First-principles data

According to r2SCAN+U, orthorhombic KMn2FeO6 (Cmcm) (temperature: 300) has a four-phonon contribution to the total scattering rate of heat-carrying phonons at room temperature (BTE, r2SCAN+U) of 12.2 % and a phonon mean free path at 50% cumulative lattice thermal conductivity at room temperature (BTE, r2SCAN+U) of 21.3 nm. At the r2SCAN+U level, rhombohedral Cu3Fe4AuO8 (R-3m) (temperature: 300, grain: 50) shows a four-phonon contribution to the total scattering rate of heat-carrying phonons at room temperature (BTE, r2SCAN+U) of 18.5 %, a phonon mean free path at 50% cumulative lattice thermal conductivity at room temperature (BTE, r2SCAN+U) of 73.9 nm and a r2SCAN+U lattice thermal conductivity at room temperature for a grain size of 50 nm, normalized to the bulk value of 50 %. At the r2SCAN+U level, rhombohedral Li3Ni3TaO7 (R3) (temperature: 300) shows a four-phonon contribution to the total scattering rate of heat-carrying phonons at room temperature (BTE, r2SCAN+U) of 4.5 % and a phonon mean free path at 50% cumulative lattice thermal conductivity at room temperature (BTE, r2SCAN+U) of 46.8 nm. At the r2SCAN+U level, tetragonal MnGe2O6 (P42/mnm) (temperature: 300, grain: 20) shows a four-phonon contribution to the total scattering rate of heat-carrying phonons at room temperature (BTE, r2SCAN+U) of 2.6 % and a phonon mean free path at 50% cumulative lattice thermal conductivity at room temperature (BTE, r2SCAN+U) of 91.5 nm. At the r2SCAN+U level, CuPdO2 (I4122) (temperature: 300) shows a four-phonon contribution to the total scattering rate of heat-carrying phonons at room temperature (BTE, r2SCAN+U) of 10.0 %, a phonon mean free path at 50% cumulative lattice thermal conductivity at room temperature (BTE, r2SCAN+U) of 192.2 nm and a Δκ_lat/κ_lat on full isotopic enrichment of every element (r2SCAN+U, 300 K) of 6.4 %. According to r2SCAN+U, hexagonal vanadium monoxide (P63/mmc) (temperature: 300) has a four-phonon contribution to the total scattering rate of heat-carrying phonons at room temperature (BTE, r2SCAN+U) of 8.0 % and a phonon mean free path at 50% cumulative lattice thermal conductivity at room temperature (BTE, r2SCAN+U) of 119.6 nm. According to r2SCAN+U, Cs2Ni2Mo3O12 (P213) (temperature: 300) has a four-phonon contribution to the total scattering rate of heat-carrying phonons at room temperature (BTE, r2SCAN+U) of 26.4 % and a phonon mean free path at 50% cumulative lattice thermal conductivity at room temperature (BTE, r2SCAN+U) of 23.6 nm. At the r2SCAN+U level, Li2VO2F (P-3m1) (temperature: 300) shows a four-phonon contribution to the total scattering rate of heat-carrying phonons at room temperature (BTE, r2SCAN+U) of 14.9 % and a phonon mean free path at 50% cumulative lattice thermal conductivity at room temperature (BTE, r2SCAN+U) of 9.8 nm. According to r2SCAN+U, cubic Mg3NiO4 (Pm-3m) (temperature: 300, grain: 20) has a four-phonon contribution to the total scattering rate of heat-carrying phonons at room temperature (BTE, r2SCAN+U) of 6.0 % and a phonon mean free path at 50% cumulative lattice thermal conductivity at room temperature (BTE, r2SCAN+U) of 203.8 nm. At the r2SCAN+U level, CuZn2As2O6 (Pbam) (temperature: 300) shows a four-phonon contribution to the total scattering rate of heat-carrying phonons at room temperature (BTE, r2SCAN+U) of 27.9 % and a phonon mean free path at 50% cumulative lattice thermal conductivity at room temperature (BTE, r2SCAN+U) of 23.8 nm. At the r2SCAN+U level, rock-salt nickel oxide (temperature: 300, grain: 20) shows a four-phonon contribution to the total scattering rate of heat-carrying phonons at room temperature (BTE, r2SCAN+U) of 9.2 % and a phonon mean free path at 50% cumulative lattice thermal conductivity at room temperature (BTE, r2SCAN+U) of 161.1 nm. According to r2SCAN+U, monoclinic HfMoO4 (C2/m) (temperature: 300) has a four-phonon contribution to the total scattering rate of heat-carrying phonons at room temperature (BTE, r2SCAN+U) of 4.5 % and a phonon mean free path at 50% cumulative lattice thermal conductivity at room temperature (BTE, r2SCAN+U) of 47.0 nm. At the r2SCAN+U level, rhombohedral InMoO3 (R3c) (temperature: 300) shows a four-phonon contribution to the total scattering rate of heat-carrying phonons at room temperature (BTE, r2SCAN+U) of 3.5 % and a phonon mean free path at 50% cumulative lattice thermal conductivity at room temperature (BTE, r2SCAN+U) of 134.2 nm. At the r2SCAN+U level, ScMo(BO3)2 (R-3) (temperature: 300) shows a four-phonon contribution to the total scattering rate of heat-carrying phonons at room temperature (BTE, r2SCAN+U) of 3.4 % and a phonon mean free path at 50% cumulative lattice thermal conductivity at room temperature (BTE, r2SCAN+U) of 59.0 nm. At the r2SCAN+U level, monoclinic CsNiO2 (C2/m) (temperature: 300) shows a four-phonon contribution to the total scattering rate of heat-carrying phonons at room temperature (BTE, r2SCAN+U) of 20.1 % and a phonon mean free path at 50% cumulative lattice thermal conductivity at room temperature (BTE, r2SCAN+U) of 8.5 nm. At the r2SCAN+U level, mullite-type BiMn2O5 (temperature: 300) shows a four-phonon contribution to the total scattering rate of heat-carrying phonons at room temperature (BTE, r2SCAN+U) of 5.3 % and a phonon mean free path at 50% cumulative lattice thermal conductivity at room temperature (BTE, r2SCAN+U) of 50.8 nm. At the r2SCAN+U level, rhombohedral Cu2InMoO4 (R-3m) (temperature: 300) shows a four-phonon contribution to the total scattering rate of heat-carrying phonons at room temperature (BTE, r2SCAN+U) of 19.4 % and a phonon mean free path at 50% cumulative lattice thermal conductivity at room temperature (BTE, r2SCAN+U) of 136.9 nm. According to r2SCAN+U, Na4NiO3 (C2/m) has a four-phonon contribution to the total scattering rate of heat-carrying phonons at room temperature (BTE, r2SCAN+U) of 11.0 %. At the r2SCAN+U+rVV10 level, orthorhombic NbMoF8 (Cmmm) (temperature: 300) shows a four-phonon contribution to the total scattering rate of heat-carrying phonons at room temperature (BTE, r2SCAN+U) of 18.4 % and a phonon mean free path at 50% cumulative lattice thermal conductivity at room temperature (BTE, r2SCAN+U) of 8.6 nm. At the r2SCAN+U level, CuCrO2 (P63/mmc) (temperature: 300) shows a four-phonon contribution to the total scattering rate of heat-carrying phonons at room temperature (BTE, r2SCAN+U) of 13.4 % and a phonon mean free path at 50% cumulative lattice thermal conductivity at room temperature (BTE, r2SCAN+U) of 151.2 nm. According to r2SCAN+U, orthorhombic CuPtO2 (Pmna) (temperature: 300) has a four-phonon contribution to the total scattering rate of heat-carrying phonons at room temperature (BTE, r2SCAN+U) of 13.8 % and a phonon mean free path at 50% cumulative lattice thermal conductivity at room temperature (BTE, r2SCAN+U) of 204.9 nm.